First-principles data

| Formula | Space group | System | Method | Remark | Result |
|---|---|---|---|---|---|
| amorphous oxide with a metal composition of In:Ga:Zn = 1:2:1 | - | O atom (neighbours Ga at 1.85 Å (which has 4 O), Ga at 1.92 Å (5 O), In at 2.06 Å (4 O)), defect-free, melt-quenched sample 6, broadened by 1 eV, energy scale aligned to the experimental peak of ZnO | LAK with a full core hole on r2SCAN geometries | such values missed their lab check; a learned potential made the glass | oxygen K-edge XAS onset (0.25 Mb cross-section threshold) 532.60 eV; O K-edge XAS intensity-weighted average energy (IWAE, 528–548 eV) 538.77 eV; energy position of peak 1 of 3 in the O K-edge X-ray absorption near-edge structure 534.6 eV; O K-edge absorption peak energy (2nd of 3 peaks) 536.7 eV; O K-edge absorption peak energy (3rd of 3 peaks) 540.7 eV |
| baddeleyite-type HfO2 | - | Sr–Cu complex (Sr_Hf–Cu_i), charge 0, spin 1/2, about C1 symmetry, nucleus: O with 1 Cu at 1.93 Å and 3 Hf at 2.12 to 2.21 Å, 1.93 Å from the atom with the most spin | PBEsol on HSE06 geometries | - | ¹⁷O A_iso -34.8 MHz; axial component of the ¹⁷O hyperfine tensor, (A∥ − A_iso)/2 -18.8 MHz; net unpaired spin inside the atomic Voronoi polyhedron 0.113 electrons |
| wurtzite AlN | P63mc | Zn–vacancy complex (Zn_Al–V_Al), spin state with total moment 3 μB for defect charge +1 and 2 μB for defect charge 0 | DD-r2SCAN | the same atoms are lower as another defect; the spin is unsure; may be a broken-symmetry spin state; from an extrapolated curve; such barriers missed their lab check, and real ones can be far lower | classical hole capture barrier at charge 0 from the configuration coordinate diagram 0.05 eV |
| the gas-phase dissociative ionization e⁻ + Ti(OtBu)4 → Ti(OtBu)3⁺ + OtBu + 2 e⁻ | - | - | r2SCAN-D4//ωB97X-D3(BJ) | not checked against measurements | thermochemical threshold Eth(0 K) 10.23 eV |